Computed values

According to HSE06 + spin-orbit coupling, the junction between InAsSb (Sb fraction 0.3125) and InAsSb (Sb fraction 0.125) on InAs(001) has a conduction band offset (InAs₀.₈₇₅Sb₀.₁₂₅ relative to InAs₀.₆₈₇₅Sb₀.₃₁₂₅) of -0.105 eV, a calculated Eg(InAs₀.₆₈₇₅Sb₀.₃₁₂₅) of 0.099 eV and a calculated Eg(InAs₀.₈₇₅Sb₀.₁₂₅) of 0.189 eV. According to r2SCAN + spin-orbit coupling, free holes in hexagonal InGaO₃ has a peak relaxation-time-normalized power factor at 300 K of 31 ×10¹⁰ W/(m K² s), a peak relaxation-time-normalized power factor at 600 K of 58 ×10¹⁰ W/(m K² s) and a peak relaxation-time-normalized power factor at 900 K of 67 ×10¹⁰ W/(m K² s). According to r2SCAN+rVV10, SrHgPaCl6 [P-31c] has an EFG Vzz (Hg) of 0.99 ×10²¹ V/m² and a (Vxx − Vyy)/Vzz at the Hg site of 0.00. According to DFT-r2SCAN, tetragonal Fe₂PtCu [#123] has an EFG Vzz (Fe) of -3.85 ×10²¹ V/m², an EFG Vzz (Pt) of -10.4 ×10²¹ V/m² and a (Vxx − Vyy)/Vzz at the Pt site of 0.00. According to r2SCAN+rVV10, trigonal Ga₂CrTe₄ [#164] has a shear modulus μ of 13.3 GPa, a modulus of elasticity in tension of 35.2 GPa and a universal elastic anisotropy index of 1.7. At the r2SCAN + spin-orbit coupling level, tetragonal CaSnS₂F [#129] (remark: The undoped crystal's own electrons and holes change the coefficient by 10 μV/K or more up to 10²¹ per cm³ at 300 K, up to 10²¹ at 600 K and up to 10²¹ at 900 K, and the second set's often at heavier doping and lower temperature too. Those values, of which some even have their sign reversed, hang on the overlap, and on giving electrons and holes the same relaxation time. r2SCAN can close a real gap) shows a c-axis Seebeck coefficient αc (undoped, T = 600 K) of -3 uV/K and a c-axis Seebeck coefficient αc (undoped, T = 900 K) of -3 uV/K. At the r2SCAN+rVV10 level, the 197Au Mössbauer spectrum of orthorhombic Ba₂AuGaTe₅ [#36] shows an Au quadrupole splitting of 3.01 mm/s, an EFG Vzz (Au) of 28.3 ×10²¹ V/m² and a (Vxx − Vyy)/Vzz at the Au site of 0.15. At the DFT-r2SCAN level, the 197Au Mössbauer spectrum of tetragonal Zr₂AuIn [#139] shows an Au quadrupole splitting of -1.79 mm/s, an EFG Vzz (Au) of -16.9 ×10²¹ V/m² and a (Vxx − Vyy)/Vzz at the Au site of 0.00. According to DFT-HSE06, K3PbCe3S8 [R-3m] has a calculated band gap Eg of 1.18 eV. According to r2SCAN with HSE06 band edges, Co on Ti's site in Pb2ZrTiO6 [R3m] (in the growth that favours it most) (remark: further charges may be stable) has a formation energy at the VBM for charge state +3 of 0.41 eV. At the DFT-r2SCAN level, Cu6Ag [Immm] shows a bandwidth of hyperbolic dispersion of 0.00 eV. At the r2SCAN + spin-orbit coupling level, monoclinic MnZnSb [#11] shows a manganese orbital moment m_orb for the [−0.09 0 1] spin direction of 0.033 μB and a Mn orbital moment for magnetization along the b axis of 0.026 μB. According to DFT-r2SCAN, MnIrPdAl [I-4m2] has a magnitude of e²qQ/h at the Ir site of 220 MHz and a highest nuclear quadrupole resonance frequency of iridium of 110 MHz. At the HSE06 + spin-orbit coupling level, free holes in rhombohedral CdIn₄P₄S [#160] shows a peak relaxation-time-normalized power factor at 600 K of 14 ×10¹⁰ W/(m K² s) and a peak relaxation-time-normalized power factor at 900 K of 28 ×10¹⁰ W/(m K² s). At the r2SCAN + spin-orbit coupling level, rhombohedral Fe₄Rh [#166] shows a MAE of -0.021 meV per magnetic atom. At the DFT-r2SCAN level, cubic Ca₈PN₄ [#216] shows a P 3p electron count per atom (filled states) of 4.9, a centroid of the occupied P 3p PDOS (E_VBM = 0) of -1.15 eV, a N 2p electron count per atom (filled states) of 4.9 and a centroid of the occupied N 2p PDOS (E_VBM = 0) of -1.18 eV. According to DFT-r2SCAN, tetragonal La₂NiPt₄Ga₃ [#115] has an elastic constant C66 of 43.6 GPa. According to r2SCAN+rVV10, rhombohedral NpNCl [#166] has a volume of 19.8 Å3/atom. At the r2SCAN+U level, monoclinic La₂CuCoO₆ [#14] shows a mean atoms-in-molecules (AIM) basin volume for La of 17.2 Å³, a mean atoms-in-molecules (AIM) basin volume for Cu of 7.4 Å³, a mean atoms-in-molecules (AIM) basin volume for Co of 7.0 Å³ and a mean atoms-in-molecules (AIM) basin volume for O of 11.4 Å³. At the r2SCAN+rVV10 level, triclinic Li₂HgGa₂Br₆ [#2] shows an EFG Vzz (Hg) of 9.56 ×10²¹ V/m² and a (Vxx − Vyy)/Vzz at the Hg site of 0.60. At the r2SCAN+rVV10 shifted to the HSE06 gap level, tetragonal RbI₂ [#139] shows an index of refraction n for 589 nm light of 3.68 and a Δn at 589 nm of 5.610. At the r2SCAN+rVV10 level, orthorhombic Sr₂BiAlSe₅ [#36] shows a one-dimensional r.m.s. amplitude of vibration of strontium atoms at 0 K of 0.047 Å, a one-dimensional r.m.s. amplitude of vibration of bismuth atoms at 0 K of 0.036 Å, a one-dimensional r.m.s. amplitude of vibration of aluminum atoms at 0 K of 0.053 Å and a one-dimensional r.m.s. amplitude of vibration of selenium atoms at 0 K of 0.045 Å. At the DFT-r2SCAN level, trigonal LaScRuO₆ [#149] shows a spin-wave exchange stiffness D of 394 meV Å² and an exchange stiffness constant of 2.6 pJ/m. At the r2SCAN+U level, monoclinic Ca₂ZnPuO₆ [#14] shows a calculated band-gap energy (incl. SOC) of 1.84 eV.